Computed values

[r²SCAN+U] BaMnP₂O₇ in P2₁/c, #14, at T = 600 K: lattice thermal conductivity = 0.96 W/(m K), isotopically pure lattice thermal conductivity = 0.96 W/(m K), lattice thermal conductivity in 100 nm grains = 0.91 W/(m K), lattice thermal diffusivity = 0.37 mm²/s, isochoric heat capacity = 2.56 MJ/(m³ K), heat capacity weighted anharmonic linewidth percent of frequency = 7.2